Calculated properties

Mg2FeTaO6 in R3 was studied in PBEsol+U (remark: not the ground state), where its largest spin moment on one atom equals 4.253 μB.
Within DFT-r2SCAN, the tetragonal GdCuOSe(100) surface in P4/nmm (7.8 Å film) is found to have an ionization potential of 3.71 eV.
Within AM05, monoclinic K2LiBP2 in C2/m is found to have a mean electron effective mass of 0.73 electron masses.
Within r2SCAN+rVV10, monoclinic V3Mo3B4 in C2 is found to have a density of states within about 0.4 eV of the Fermi level of 0.418 states/eV per atom.
Within DFT-PBEsol, a P_O center (site 3 of 3) in trigonal Ba5Nb4O15 in P-3m1 (1 in 15) (remark: doubtful) is found to have a net spin moment of the cell of 0.126 μB and a largest spin moment on one atom of 0.042 μB.
the tetragonal Y5Ag(110) surface in P4/mmm (5.0 Å film) was studied in DFT-HSE06, where its work function equals 2.71 eV.
Within MS0, cubic LiZrAu4 in F-43m is found to have a density of states within about 0.4 eV of the Fermi level of 0.504 states/eV per atom.
rhombohedral MgIn8Bi6 in R-3 was studied in BEEF-vdW, where its density of states within about 0.4 eV of the Fermi level equals 0.447 states/eV per atom.
Within r2SCAN+D3(BJ)-ATM, a Ta_W center (site 1 of 2) in rhombohedral Mg3WO6 in R-3 (1 in 4) is found to have a net spin moment of the cell of 1 μB and a largest spin moment on one atom of 0.072 μB.
Within DFT-r2SCAN, tetragonal Ti5Pd3 in P4/mmm is found to have a lattice constant a of 2.923 Å and a lattice constant c of 14.83 Å.
Within DFT-PBEsol, orthorhombic ordered Cd0.5Hg0.5Te in Pnma is found to have a lattice constant a of 11.61 Å, a lattice constant b of 4.604 Å, a lattice constant c of 12.10 Å, a density of 5.838 g/cm³, a mean distance to the nearest neighbour of 2.759 Å and a shortest distance between two atoms of 2.758 Å.
orthorhombic RhPt2B in Pmmn was studied in DFT-r2SCAN, where its lattice constant a equals 2.794 Å, its lattice constant b equals 7.782 Å and its lattice constant c equals 4.808 Å.
Within DFT-r2SCAN, tetragonal NaCd2InS4 in I-42m is found to have an onset of strong absorption (10 per μm) of 3.191 eV, a reflectance at 589 nm of 18.92 %, a refractive index at 589 nm of 2.538, an extinction coefficient at 589 nm of 0.062, a refractive index at 193 nm of 2.060 and an extinction coefficient at 193 nm of 1.346.
Within r2SCAN+rVV10, a neutral Va_Te center (site 5 of 6) in monoclinic BiSb2GaTe6 in Cm (30-atom cell) (remark: doubtful: the average over energy may be far from the value at the Fermi level itself, and can even change the other way) is found to have a density of states within about 0.4 eV of the Fermi level of 0.242 states/eV per atom.
Hf2AlN in R-3m was studied in DFT-r2SCAN, where its density of states within about 0.4 eV of the Fermi level equals 0.335 states/eV per atom.
Within DFT-r2SCAN, BaVS2O8 in R-3 is found to have a lattice constant a of 4.927 Å and a lattice constant c of 22.12 Å.
Within DFT-HSE06, the tetragonal Cd2HgSSe2(100) surface in I-4m2 (4.3 Å film) is found to have a theoretical band gap of 2.40 eV.
Within DFT-r2SCAN, the (100) surface of Cs2SnCl3Br in I4mm (5.5 Å film) is found to have a theoretical band gap of 3.32 eV.
A neutral Cr_P center (9-fold site) in hexagonal UCr6P4 in P-6m2 (33-atom cell) was studied in DFT-r2SCAN, where its mean outward shift of the defect site's first shell of neighbours equals 0.034 Å and its largest shift of a host atom equals 0.070 Å.
orthorhombic BaCaCdPBi in Cmc21 was studied in DFT-r2SCAN, where its mean electron effective mass equals 0.35 electron masses.
The (100) surface of K2NiF4-type Ca2SiO4 in I4/mmm (8.9 Å film) was studied in DFT (LDA), where its electron affinity equals 1.32 eV.
A Sc_Sr center in monoclinic SrSeO4 in P21/c (1 in 4) was studied in DFT-r2SCAN, where its net spin moment of the cell equals 1 μB and its largest spin moment on one atom equals 0.339 μB.
The (100) surface of AcOCl in P4/nmm (10.5 Å film) was studied in optPBE-vdW (remark: doubtful: it includes the strain energy of another functional's geometry), where its surface energy equals 0.85 J/m².
A sheet of MgV2O2F8 was studied in r2SCAN+D3(BJ)-ATM, where its electron affinity equals 6.40 eV.
A sheet of InSiTe3 in C2/m (2 layers) was studied in DFT (LDA), where its theoretical smallest direct gap equals 0.672 eV.
Within DFT-r2SCAN, rhombohedral RhPtCu2 in R3m is found to have a density of states within about 0.2 eV of the Fermi level of 1.067 states/eV per atom and a mean Fermi velocity of 3.050 10⁵ m/s.
Within DFT-HSE06, the monoclinic Ca3Ag2F8(100) surface in P2/m (13.3 Å film) is found to have a surface energy of 0.25 J/m².
Within DFT-r2SCAN, F substituting for O (3-fold site) in SrCu2O3 in Cmmm (5.56% F) is found to have a density of states within about 0.4 eV of the Fermi level of 0.307 states/eV per atom.
monoclinic Rb2NaInI4 in P2/m was studied in DFT-HSE06, where its theoretical widest gap near the Fermi level equals 3.498 eV and its theoretical gap between filled and empty levels equals 3.498 eV.
The (100) surface of Pd3Se in Cmcm (7.7 Å film) was studied in TM (remark: doubtful: it includes the strain energy of another functional's geometry), where its surface energy equals 1.66 J/m².
Within HSEsol, a neutral O interstitial in Y6AsSe5 in C2/m (36-atom cell) is found to have a density of states within about 0.4 eV of the Fermi level of 0.334 states/eV per atom.
A neutral Te_Ti center (7-fold site) in rhombohedral Ti3VTe6 in R-3 (30-atom cell) was studied in WC, where its density of states within about 0.4 eV of the Fermi level equals 0.722 states/eV per atom, its spin polarisation near the Fermi level equals 22.30 %, its net spin moment of the cell equals 8.629 μB and its largest spin moment on one atom equals 2.203 μB.